(2×1)-reconstructed Si(100) with each dimer capped by one NH$_{2}$ and one H (NH$_{2}$ groups all on the same side of the row), tricarbonyl(2,3-dimethylbutadiene)ruthenium adsorbed, lateral cell area: 1.18 nm² by HSE06-D3(BJ)//r2SCAN+rVV10 (remark: not checked against measurements) → molecular adsorption energy, E(surface + molecule) − E(surface) − E(molecule) -0.68 eV
Mo(110)-(2×1)-O (0.5 ML, threefold hollow sites), reaction MoCl5 → MoCl4* + Cl* at a full inhibitor layer of (dimethylamino)trimethylsilane (bound by SiMe3(NMe2) → SiC3H9* + C2H6N*; 1.1 per nm²), 1.82 nm² surface unit cell, gas-phase pressure of 10 Pa by transition-state theory on optB88-vdW//r2SCAN+rVV10 (remark: not checked against measurements; an upper limit; the inhibitors move aside, over an unknown barrier; with estimated vibrations) → log10 γ (γ = reaction probability per collision) at 400 °C 0.0
amorphous Al$_{2}$O$_{3}$ surface of 7.2 OH/nm² carrying the O-MoO$_{2}$Br* product of the MoO$_{2}$Br$_{2}$ step O-H* + MoO$_{2}$Br$_{2}$ → O-MoO$_{2}$Br* + HBr, H2 adsorbed, lateral cell area: 1.11 nm² by HSE06-D3(BJ)//r2SCAN+rVV10 (remark: not checked against measurements; one patch of a glass that a learned potential made; the slab has a lower form) → molecular adsorption energy, E(surface + molecule) − E(surface) − E(molecule) -0.13 eV
amorphous MoO$_{3}$ with 4.1 OH per nm² (a model of molybdenum's native oxide) on which MoF$_{6}$ has reacted with a surface O-H* to give O-MoF$_{5}$* and HF, reaction MoF5* + H2 → MoHF4* + HF, lateral cell area: 1.46 nm² by ωB97M-V//r2SCAN+rVV10 (remark: not checked against measurements; from a constrained structure, not a true saddle; one patch of a glass that a learned potential made; the precursor's own reaction is doubtful) → transition-state energy relative to the adsorbed state 1.61 eV, apparent barrier (transition state vs. separated reactants) 1.52 eV
Ir(111) (clean surface), reaction Ru(EtCp)2 → C14H17Ru* + H* (by C-H scission; Ru(EtCp)2 = bis(ethylcyclopentadienyl)ruthenium), lateral cell area: 1.02 nm² by optB88-vdW//r2SCAN+rVV10 (remark: r2SCAN+rVV10 missed its lab check on barriers; a higher saddle may lie on the way; crowded by its periodic images; the adsorbed molecule has a nearly broken bond) → transition-state energy relative to the adsorbed state 1.01 eV
bare W(110), reaction C4H11Si* → C4H9* + H2Si* at a full inhibitor layer of butylsilane (bound by SiH3(nBu) → SiC4H11* + ½ H2; 4.7 per nm²), 1.48 nm² cell by r2SCAN+rVV10 → d$_{TS}$(Si–C) of the bond cleaved in the reaction 2.49 angstrom, lower bound on ν$_{imag}$ of the transition state 217 cm⁻¹, ΔZPE‡ -0.07 eV
amorphous WO3 with 4.1 OH per nm² (a model of tungsten's native oxide), carrying the product of O-H* + MoO2Br2 → O-MoO2Br* + HBr, reaction MoO2Br* + H2 → MoHO2* + HBr, 1.46 nm² cell by r2SCAN+rVV10 (remark: not checked against measurements; one patch of a glass that a learned potential made) → transition-state energy relative to the adsorbed state 1.05 eV, apparent barrier (transition state vs. separated reactants) 0.94 eV, ΔE, separated reactants → adsorbed products 0.89 eV, reaction energy to the fully separated products, referenced to the separated reactants 1.29 eV, reaction energy for desorption of the gaseous product 0.41 eV
amorphous HfO2 with 6.7 OH per nm², reaction [C5H7O2]* + Hf(MeCp)2Me2 → Me* + [C5H7O2]Hf(MeCp)2Me* (Hf(MeCp)2Me2 = dimethylbis(methylcyclopentadienyl)hafnium) at a full inhibitor layer of acetylacetone (enol) (bound by Hacac + OH* → C5H7O2* + H2O; 3.3 per nm²), less one molecule per cell,, 1.19 nm² cell by HSE06-D3(BJ)//r2SCAN+rVV10 (remark: not checked against measurements; an unconfirmed saddle; one patch of a glass that a learned potential made) → apparent barrier (transition state vs. separated reactants) 1.31 eV, transition-state energy relative to the adsorbed state 2.11 eV
disordered RuO2 layer on Ru(0001), with 3.8 OH per nm² (a model of ruthenium's native oxide), reaction O-H* + Ti(NMe2)4 → O-Ti(NMe2)3* + HNMe2 (Ti(NMe2)4 = tetrakis(dimethylamido)titanium), 1.57 nm² cell by optB88-vdW//r2SCAN+rVV10 (remark: r2SCAN+rVV10 missed its lab check on barriers; a structure isn't fully relaxed; includes a change of the surface's moments; includes a rearrangement of the surface; its electronic state is in doubt; one patch of a glass that a learned potential made) → transition-state energy relative to the adsorbed state 0.49 eV
amorphous Si3N4 with 4.3 NH2 and 4.3 NH per nm², reaction N-H* + HfCp(NMe2)3 → N-Hf(C5H5)(NMe2)2* + HNMe2 (HfCp(NMe2)3 = (cyclopentadienyl)tris(dimethylamido)hafnium) at a full inhibitor layer of octylphosphonic acid (bound by OctPO3H2 + NH2* → PC8H18O3* + NH3; 4.3 per nm²), less one molecule per cell,, 1.16 nm² cell, gas at 10 Pa by transition-state theory on optB88-vdW//r2SCAN+rVV10 (remark: not checked against measurements; from a constrained structure, not a true saddle; its edge-sharing tetrahedra may be unusually reactive; one patch of a glass that a learned potential made; the final products' energy is unknown; the reference layer relaxed to a lower form; the slab has a lower form; with estimated vibrations) → log10 of the net rate per site in s⁻¹ at 150 °C, ignoring competing reactions -72.0, log10 of the net rate per site in s⁻¹ at 250 °C, ignoring competing reactions -59.1, log10 of the net rate per site in s⁻¹ at 350 °C, ignoring competing reactions -50.3
bare Co(0001), dicarbonyl(cyclopentadienyl)(ethyl)ruthenium adsorbed, 0.84 nm² cell, gas at 10 Pa by transition-state theory on rev-vdW-DF2//r2SCAN+rVV10 (remark: this method missed its lab check on desorption) → log10 θ$_{eq}$ of the intact molecule at 250 °C, neglecting reactions 0.0
(2×2) oxygen-covered Ru(0001) surface (¼ ML in threefold hcp sites), reaction [C6H6N]H* + Ru(EtCp)2 → [C6H6N]Ru(EtCp)* + EtCpH (Ru(EtCp)2 = bis(ethylcyclopentadienyl)ruthenium) at a full inhibitor layer of aniline (bound by aniline → C6H6N* + ½ H2; 4.0 per nm²), less one molecule per cell,, 1.76 nm² surface unit cell, gas-phase pressure of 10 Pa by transition-state theory on r2SCAN+rVV10 (remark: not checked against measurements; with estimated vibrations) → log10 of the pre-exponential factor for the reaction from the adsorbed state in s⁻¹ at 250 °C 14.1, log k (base 10, k in s⁻¹) for the surface reaction from the adsorbed state at 250 °C -8.6